Relaxed structures from a DFT study of the reaction O-AlMe(OiPr)* + H2O → O-Al(OH)(OiPr)* + CH4 (co-reactant's ligand exchange; following O-H* + AlMe2(OiPr) → O-AlMe(OiPr)* + CH4; the grafted Al is bonded to one O and one OH of the surface) on hydroxylated α-Al2O3(0001), with 15.3 bridging OH per nm²

They can include metastable forms and reference structures, such as a clean host or a free molecule. Learned potentials proposed many of the starting structures, and made any amorphous part.

A slab (Al50C3H28O86), relaxed in r2SCAN+rVV10 with the first 35 atoms held:
167
Lattice="12.5758 0 0 -6.2879 10.891 0 0 0 25" pbc="T T F"
Al 0.001 0 6
Al 8.085 1.556 6
Al 3.594 3.112 6
Al -0.897 4.668 6
Al 7.187 6.224 6
Al 2.696 7.78 6
Al -1.796 9.335 6
O 11.002 0.59 6.137
O 1.299 1.069 6.137
O 3.871 1.453 6.137
O 6.511 2.146 6.137
O 9.383 2.625 6.137
O -0.621 3.009 6.137
O 2.019 3.702 6.137
O 4.892 4.181 6.137
O 7.464 4.565 6.137
O -2.472 5.258 6.137
O 0.401 5.737 6.137
O 2.972 6.121 6.137
O 5.612 6.814 6.137
O -4.091 7.293 6.137
O -1.519 7.677 6.137
O 1.121 8.369 6.137
O 3.994 8.848 6.137
O 6.565 9.233 6.137
O -3.37 9.925 6.137
O -0.498 10.404 6.137
O 2.074 10.788 6.137
Al 5.39 1.038 7.002
Al 0.899 2.594 7.002
Al 8.984 4.149 7.002
Al 4.492 5.705 7.002
Al 0.001 7.261 7.002
Al -4.49 8.817 7.002
Al 3.594 10.373 7.002
Al 2.698 0.518 7.278
Al 10.78 2.077 7.279
Al 6.289 3.633 7.279
Al 1.796 5.189 7.283
Al -2.692 6.742 7.281
Al 5.389 8.296 7.283
Al 0.9 9.852 7.283
O 4.277 0.064 8.282
O 6.791 0.558 8.278
O 9.602 0.931 8.285
O -0.216 1.615 8.279
O 2.296 2.11 8.278
O 5.105 2.486 8.276
O 7.864 3.179 8.274
O 10.381 3.671 8.273
O 0.613 4.042 8.277
O 3.377 4.735 8.276
O 5.889 5.229 8.275
O 8.696 5.602 8.275
O -1.112 6.29 8.277
O 1.4 6.783 8.28
O 4.207 7.159 8.283
O 6.97 7.848 8.282
O -3.092 8.339 8.277
O -0.28 8.712 8.277
O 2.482 9.401 8.286
O 4.992 9.898 8.288
O -4.773 10.27 8.281
Al 0.006 0.001 9.139
Al 8.082 1.559 9.143
Al 3.594 3.114 9.139
Al -0.9 4.67 9.16
Al 7.183 6.222 9.152
Al 2.694 7.775 9.165
Al -1.787 9.328 9.152
Al 5.387 1.034 9.611
Al 0.902 2.603 9.607
Al 8.981 4.165 9.603
Al 4.481 5.709 9.616
Al 0.003 7.253 9.619
Al -4.486 8.808 9.607
Al 3.591 10.371 9.62
O 9.176 2.521 10.438
O -0.625 3.203 10.443
O 8.369 0.121 10.477
O 11.187 0.493 10.512
O 1.103 0.971 10.482
O 3.865 1.677 10.464
O 6.69 2.029 10.466
O 2.217 3.589 10.453
O 4.719 4.073 10.453
O 7.462 4.789 10.46
O -2.28 5.143 10.451
O 0.215 5.62 10.464
O 2.967 6.342 10.475
O 5.797 6.701 10.469
O 8.302 7.184 10.464
O -1.518 7.902 10.461
O 1.306 8.257 10.474
O 3.812 8.747 10.478
O 6.565 9.456 10.461
O -3.187 9.813 10.46
O -0.681 10.299 10.468
Al 10.736 2.12 11.329
Al 2.704 0.514 11.364
Al 6.297 3.627 11.39
Al 1.776 5.16 11.444
Al -2.678 6.727 11.383
Al 5.387 8.287 11.392
Al 0.901 9.845 11.4
Al 8.058 1.564 11.712
Al 3.593 3.154 11.691
Al -0.871 4.671 11.75
Al 7.172 6.24 11.722
Al 2.668 7.777 11.743
Al -1.821 9.36 11.727
Al -6.274 10.874 11.698
O -2.033 3.535 12.547
O 4.057 0.014 12.606
O 6.945 0.442 12.612
H 4.815 0.621 12.645
O 9.615 1.16 12.625
O 2.402 2.051 12.604
O 5.104 2.649 12.563
O 7.674 3.093 12.615
H 8.423 3.715 12.627
O 0.651 4.198 12.59
O 3.196 4.651 12.615
O 6.046 5.106 12.605
H 3.938 5.276 12.65
O 8.711 5.763 12.565
O -1.321 6.206 12.615
O 1.523 6.662 12.601
H -0.557 6.806 12.65
O 4.223 7.33 12.574
O 6.772 7.767 12.624
O -2.944 8.222 12.605
H 7.541 8.362 12.646
O -0.285 8.891 12.576
O 2.27 9.309 12.639
O 5.174 9.79 12.639
O -4.738 10.445 12.564
O -0.321 1.495 12.745
H 3.026 9.915 12.692
H 11.638 1.232 13.444
H 9.592 1.683 13.433
H 2.821 1.767 13.438
H 6.421 4.828 13.444
H -2.557 7.94 13.437
H 5.6 9.442 13.427
H 7.324 0.171 13.452
H 5.224 2.911 13.477
H -1.691 3.382 13.474
H 8.88 6.017 13.471
H 1.743 6.33 13.473
H 4.377 7.544 13.493
H -0.114 9.124 13.487
H -4.543 10.688 13.471
Al 0.769 2.789 13.619
O -0.724 3.013 14.684
O 1.839 2.24 14.925
H -0.377 5.677 14.918
H -2.696 4.693 15.255
H 1.035 4.856 15.614
H 1.487 2.255 15.814
C -0.025 5.08 15.763
C -0.841 3.792 15.852
H 9.683 3.173 16.142
C -2.313 4.097 16.089
H -0.471 3.207 16.714
H -0.123 5.664 16.682
H -2.465 4.656 17.016
